[HSE06 hybrid DFT] 4H-SiC, magnesium at the silicon position adjacent to vanadium at the silicon position, 4H polytype, charge 0, spin 1/2, on the hexagonal site of Si and the quasi-cubic site of Si, about C1 symmetry, nucleus: V with 4 C at 1.82 to 1.94 Å, part of the defect, 4.98 Å from the atom with the most spin (remark: not checked against measurements): ⁵¹V nuclear quadrupole coupling constant (NQCC) = 3.33 MHz, electric field gradient asymmetry parameter = 0.26
[r2SCAN on HSE06 geometries] rutile SnO2 [P42/mnm], vanadium (V, which isn't a vacancy) on Sn's site, charge 0, spin 1/2, about D2h symmetry, nucleus: V with 6 O at 1.95 to 1.97 Å, part of the defect and with the most spin (remark: not checked against measurements): ⁵¹V nuclear quadrupole coupling constant (NQCC) = -7.93 MHz
[DD-PBE0 on HSE06 geometries] rutile (TiO2), vanadium at the titanium position, charge -1, spin 1, about D2h symmetry, nucleus: V with 6 O at 2.00 to 2.01 Å, part of the defect and with the most spin (remark: not checked against measurements): ⁵¹V nuclear quadrupole coupling constant (NQCC) = 7.30 MHz